With GGA-PBEsol, we obtain for HfAu₄Ag (space group C2/m, no. 12) a mass per unit volume of 16.94 g/cm3, a mean nearest-neighbour distance of 2.842 Å, a unit cell dimension a of 9.256 Å, a b-axis length of 3.755 Å, a lattice constant c of 6.421 Å and a β (conventional cell) of 109.3 deg.
Calculations on Y₂Al₃InN₆ (space group P1, no. 1) with GGA-PBEsol yield a mass per unit volume of 4.744 g/cm3, a mean nearest-neighbour distance of 1.976 Å, a unit cell dimension a of 5.659 Å, a b-axis length of 5.776 Å, a lattice constant c of 5.862 Å and a mean distance d_avg of the 4 nearest atoms from the Y site of 2.241 Å.
Calculations on Mg₂Cd₅Se₇ (space group R3m, no. 160) with r²SCAN yield a mass per unit volume of 4.908 g/cm3, a mean nearest-neighbour distance of 2.619 Å, a unit cell dimension a of 4.302 Å, a lattice constant c of 73.68 Å and a mean distance d_avg of the 4 nearest atoms from the Se site of 2.634 Å.
With r²SCAN, we obtain for YInN₂ (space group C2/m, no. 12) a mass per unit volume of 7.023 g/cm3, a mean nearest-neighbour distance of 2.333 Å, a unit cell dimension a of 5.774 Å, a b-axis length of 10.28 Å, a lattice constant c of 5.826 Å and a β (conventional cell) of 108.1 deg.
Calculations on Ba₂SrNb₃O₉ (space group Cmmm, no. 65) with GGA-PBEsol yield a mass per unit volume of 6.526 g/cm3, a mean nearest-neighbour distance of 2.191 Å, a unit cell dimension a of 5.742 Å, a b-axis length of 17.21 Å, a lattice constant c of 4.043 Å and a mean distance d_avg of the 6 nearest atoms from the Nb site of 2.027 Å.
With HSE, we obtain for Tl₂Cu₂STe (space group Amm2, no. 38) a mass per unit volume of 6.534 g/cm3, a mean nearest-neighbour distance of 2.518 Å, a unit cell dimension a of 5.224 Å, a b-axis length of 4.879 Å, a lattice constant c of 13.87 Å and a mean distance d_avg of the 9 nearest atoms from the Tl site of 3.431 Å.
With r²SCAN, we obtain for CaPtN (space group P42/mmc) a mass per unit volume of 8.178 g/cm3, a mean nearest-neighbour distance of 2.124 Å, a unit cell dimension a of 3.783 Å, a lattice constant c of 7.071 Å and a mean distance d_avg of the 4 nearest atoms from the Ca site of 2.589 Å.
With r²SCAN, we obtain for Mo8Ru (space group I4/mmm) a mass per unit volume of 10.37 g/cm3, a mean nearest-neighbour distance of 2.699 Å, a unit cell dimension a of 9.407 Å, a lattice constant c of 3.145 Å and a mean distance d_avg of the 8 nearest atoms from the Ru site of 2.737 Å.
Calculations on tantalum disulfide (TaS₂) (space group Fmm2, no. 42) (Cmm2 starting geometry) with r2SCAN+D3(BJ) yield a mass per unit volume of 6.898 g/cm3, a mean nearest-neighbour distance of 2.464 Å, a unit cell dimension a of 3.328 Å, a b-axis length of 12.36 Å, a lattice constant c of 5.736 Å and a shortest Ta nearest-neighbor distance of 2.464 Å. Experiment gives TaS2 (trigonal) a density of 7.16 g/cm³ (powder, x-ray diffraction).
Calculations on MoPt₂S₆ (space group C2/m, no. 12) with r2SCAN+rVV10 yield a mass per unit volume of 6.567 g/cm3, a mean nearest-neighbour distance of 2.399 Å, a unit cell dimension a of 18.51 Å, a b-axis length of 3.482 Å, a lattice constant c of 5.324 Å and a β (conventional cell) of 90.11 deg.
Calculations on PtPdCo6Si4 (space group Pm) with r²SCAN yield a mass per unit volume of 9.206 g/cm3, a mean nearest-neighbour distance of 2.303 Å, a unit cell dimension a of 5.140 Å, a b-axis length of 3.750 Å, a lattice constant c of 7.182 Å and a β (conventional cell) of 90.39 deg.
With rVV10, we obtain for Pt₂VS₆ (space group C2/m, no. 12) a mass per unit volume of 5.862 g/cm3, a mean nearest-neighbour distance of 2.418 Å, a unit cell dimension a of 11.38 Å, a b-axis length of 3.514 Å, a lattice constant c of 9.905 Å and a β (conventional cell) of 115.0 deg.
With HSE, we obtain for Ba₂SrCaP₂O (space group Cmcm, no. 63) a mass per unit volume of 4.215 g/cm3, a mean nearest-neighbour distance of 2.739 Å, a unit cell dimension a of 16.71 Å, a b-axis length of 6.742 Å and a lattice constant c of 6.718 Å.
With GGA-PBEsol, we obtain for Ag₂SiSe₃ (space group Cc, no. 9) (1.5 GPa) a mass per unit volume of 6.083 g/cm3, a mean nearest-neighbour distance of 2.367 Å, a minimum distance from Se to its nearest neighbors of 2.241 Å, a distance from selenium to the furthest atom in its first coordination sphere of 3.581 Å and a ΔV/V_0 of -8.308 %.
With r²SCAN, we obtain for VNb₂TiN₄ (space group P3m1, no. 156) a mass per unit volume of 7.042 g/cm3, a mean nearest-neighbour distance of 2.149 Å, a unit cell dimension a of 2.891 Å, a lattice constant c of 11.10 Å and a mean first-shell distance at the Nb site of 2.228 Å.
Calculations on SnPTe₃ (space group Pm, no. 6) (Pm-ordered, unlike-pair fraction 50%) with r²SCAN yield a mass per unit volume of 5.621 g/cm3 and a mean nearest-neighbour distance of 2.756 Å. As measured, SnPTe3 (phase not stated) has a density of 6.18 g/cm³.
Calculations on bismuth monotelluride (BiTe) (space group Fm-3m, no. 225) with GGA-PBEsol yield a mass per unit volume of 8.580 g/cm3, a mean nearest-neighbour distance of 3.194 Å, a unit cell dimension a of 6.387 Å and a mean distance d_avg of the 6 nearest atoms from the Bi site of 3.194 Å. When it is measured, a = 6.47 Å (halite, 298 K). When BiTe (tsumoite, P-3m1) is measured, the density is 8.16 g/cm³ (natural mineral, directly measured).
With r²SCAN, we obtain for In₃Ga₂Sb₅ (space group C2, no. 5) a mass per unit volume of 5.579 g/cm3, a mean nearest-neighbour distance of 2.714 Å, a unit cell dimension a of 14.24 Å, a b-axis length of 6.389 Å, a lattice constant c of 10.07 Å and a β (conventional cell) of 134.8 deg.
With r²SCAN, we obtain for Fe₄CoPt₃B₄ (space group Amm2, no. 38) a mass per unit volume of 12.06 g/cm3, a mean nearest-neighbour distance of 2.144 Å, a unit cell dimension a of 7.618 Å, a b-axis length of 4.432 Å, a lattice constant c of 7.430 Å and a mean distance d_avg of the 15 nearest atoms from the Pt site of 2.623 Å.
With rVV10, we obtain for Cd₈Te₃Se₅ (space group Cm, no. 8) a mass per unit volume of 5.736 g/cm3, a mean nearest-neighbour distance of 2.730 Å, a unit cell dimension a of 14.40 Å, a b-axis length of 9.127 Å, a lattice constant c of 8.652 Å and a β (conventional cell) of 121.4 deg.
With r²SCAN, we obtain for VGeO4 (space group Pmmm) a mass per unit volume of 5.429 g/cm3 and a mean nearest-neighbour distance of 1.891 Å.
With r²SCAN, we obtain for Ag₅NO₄Se (space group P4/nmm, no. 129) a mass per unit volume of 7.146 g/cm3, a mean nearest-neighbour distance of 1.951 Å, a unit cell dimension a of 6.740 Å, a lattice constant c of 7.123 Å and a mean distance d_avg of the 4 nearest atoms from the N site of 1.391 Å.
With r²SCAN, we obtain for PdBiSn (space group R3m, no. 160) a mass per unit volume of 9.762 g/cm3, a mean nearest-neighbour distance of 2.769 Å, a unit cell dimension a of 3.622 Å, a lattice constant c of 19.49 Å and a mean distance d_avg of the 3 nearest atoms from the Bi site of 2.854 Å.
With r²SCAN, we obtain for GaCoF₆ (space group R-3, no. 148) a mass per unit volume of 4.356 g/cm3, a mean nearest-neighbour distance of 1.899 Å, a unit cell dimension a of 4.922 Å, a lattice constant c of 13.22 Å and a mean distance d_avg of the 6 nearest atoms from the Ga site of 1.897 Å.
With r²SCAN, we obtain for RhSi (space group C2/m) a mass per unit volume of 8.364 g/cm3, a mean nearest-neighbour distance of 2.425 Å, a unit cell dimension a of 8.526 Å, a b-axis length of 3.016 Å, a lattice constant c of 4.165 Å and a β (conventional cell) of 103.8 deg. Experimentally, RhSi (B20, P213) has a density of 8.5 g/cm³ (X-ray density).
Calculations on NiCo₂CuSn₄ (space group C2/m, no. 12) with r²SCAN yield a mass per unit volume of 8.633 g/cm3, a mean nearest-neighbour distance of 2.553 Å, a unit cell dimension a of 12.24 Å, a b-axis length of 3.950 Å, a lattice constant c of 6.825 Å and a β (conventional cell) of 123.5 deg.
Calculations on Hf4SnS9Te (space group P3m1) with rev-vdW-DF2 yield a mass per unit volume of 6.039 g/cm3, a mean nearest-neighbour distance of 2.574 Å, a unit cell dimension a of 3.650 Å, a lattice constant c of 29.77 Å and a mean distance d_avg of the 6 nearest atoms from the Sn site of 2.585 Å.
Calculations on V₁₂Cr₂SiGe (space group Fm-3, no. 202) with r²SCAN yield a mass per unit volume of 6.553 g/cm3, a mean nearest-neighbour distance of 2.372 Å, a unit cell dimension a of 9.387 Å and a mean distance d_avg of the 12 nearest atoms from the Cr site of 2.611 Å.
Calculations on Mn₃B (space group I-42m, no. 121) with GGA-PBEsol yield a mass per unit volume of 8.071 g/cm3, a mean nearest-neighbour distance of 2.095 Å, a unit cell dimension a of 8.338 Å, a lattice constant c of 4.158 Å and a mean first-shell distance at the Mn site of 2.436 Å.
Calculations on B2 ScZn with GGA-PBEsol yield a mass per unit volume of 5.080 g/cm3, a mean nearest-neighbour distance of 2.861 Å, a unit cell dimension a of 3.304 Å and a mean distance d_avg of the 8 nearest atoms from the Sc site of 2.861 Å. When ScZn (Pm-3m) is measured, a = 3.35 Å (CsCl type, 298 K).
Calculations on CsK2Ag3C6 (space group C2/m) with HSE yield a mass per unit volume of 3.091 g/cm3, a mean nearest-neighbour distance of 1.914 Å, a unit cell dimension a of 12.32 Å, a b-axis length of 6.452 Å, a lattice constant c of 8.308 Å and a β (conventional cell) of 99.21 deg.
Calculations on SiO2 (space group P6222) with r²SCAN yield a mass per unit volume of 2.433 g/cm3, a mean nearest-neighbour distance of 1.609 Å, a unit cell dimension a of 5.062 Å, a lattice constant c of 5.544 Å and a shortest Si nearest-neighbor distance of 1.609 Å. Experimentally, SiO2 (P6222) has a density of 2.533 g/cm³ (β-quartz) and a = 5.02, c = 5.48 Å (high-quartz, high-temperature form).